Compound  System  Method  Remark  Minimum eigenvalue of the total (electronic + ionic) dielectric tensor  Intermediate principal component of the diagonalized static dielectric tensor  Maximum principal static relative permittivity
perovskite SrHfO3 with 1 Zn for Hf and 1 O vacancy in 8 formula units  lowest arrangement found, stress-free, space group P1, pseudocubic axes a ≤ b ≤ c, single domain at 0 K and fixed strain  DFT (PBEsol)  the same calculation in r2SCAN+rVV10 missed its lab check  23.2  27.2  29.5
(Zn, H) co-doped rutile TiO2 (1 Ti-site Zn and 2 interstitial H in 16 f.u.)  lowest-energy arrangement found, stress-free, space group P-1, axes of the ideal rutile cell with a ≤ b, single domain at 0 K, clamped strain  r2SCAN+rVV10 with PBEsol's Born charges and ε∞  this method missed its lab check; the rutile cell can't hold a distortion that may lower it; functionals disagree over twofold along one direction; functionals disagree on whether it's polar; undoped rutile TiO2 comes out much too soft  109  153  360
perovskite (BaZrO3)_8 containing 1 substitutional Cd at Ba positions  stress-free, space group Pm, pseudocubic axes a ≤ b ≤ c, single domain at 0 K and fixed strain  DFT (LDA)  the same calculation in r2SCAN+rVV10 missed its lab check; the cell is polar, so this may be a frozen ferroelectric's response  34.3  39.1  39.4
perovskite phase of LaLuO3  single-domain (110) film, +2% biaxial epitaxial strain, Pnma, a_pc ≤ b_pc, at 0 K and constant strain  DFT (LDA)  not checked against measurements  25.0  28.3  34.8